Computed values

When a Cl atom (bonded to 2 Ga of the surface) of reacted HfCl4 (split into Cl3Hf (on Ga and O) and Cl (on Ga)) on clean (010) surface of β-Ga2O3 (coverage 0.73 × 10¹⁴ cm⁻²) is calculated with r2SCAN+rVV10 (remark: the surface is metastable, as it has a lower form; other products may be lower), the shortest bond length Cl-Ga (to the surface) is 2.22 Å, the longest bond length Cl-Ga (to the surface) is 2.45 Å and the height above the adsorbate-free surface's top heavy atom is 1.3 Å.